crystal  symmetry  system  functional  defect formation energy E_form of a closely spaced antisite pair [eV]
InAl2N3  Cmc21  aluminum–indium anti-site defect pair, charge: 0  r²SCAN  0.90
V4Al23  P63/mmc  aluminum–vanadium anti-site defect pair, charge: 0  r²SCAN  1.23